Simulation summary

At the HSE06 level, rhombohedral Sc₄Al₃N₇ [R-3m, rhombohedral] (-4.5% (0001) biaxial strain) shows a calculated Eg (direct) of 2.366 eV.

At the PBEsol level, a sheet of In₆Se₅S (strained +1.2% along both in-plane axes) shows a valence band maximum below the vacuum level of 6.01 eV.

According to Tersoff (force field), Ge3Si2 [R3m] has a cell volume per atom of 21.5 A^3/atom.

At the MACE-MPA-0 (machine-learned potential) level, LaMnSi [P4/nmm] shows a formation energy from the elements of -0.54 eV per atom.

At the SevenNet-l3i5 (machine-learned potential) level, beta-lithium sulphate [P2₁/c, monoclinic] (-3% strain along [010], no Poisson relaxation) shows a strain energy of 2.469 meV/atom and a uniaxial stress (tension positive) of -2.158 GPa.

At the PBE level, rhombohedral MnZrO₃ [R3c, rhombohedral] shows a formation energy from the elements of -2.59 eV per atom.

Experimentally, HfO2 (monoclinic, P21/c) has a band gap of 6.0 eV (approximate). According to r2SCAN, cubic hafnium dioxide [Fm-3m, cubic] has a calculated band gap of 4.34 eV.

At the PBEsol level, monoclinic MnCoW₂O₈ [P2, monoclinic] (uniaxially strained by -0.75% along [001]) shows an a of 4.641 Å, a unit-cell edge length b of 5.684 Å, a c of 4.906 Å, a mass per unit volume of 7.821 g/cm^3, an average distance from each atom to its closest neighbor of 1.892 Å and a minimum first-shell coordination distance d_min of O of 1.817 Å.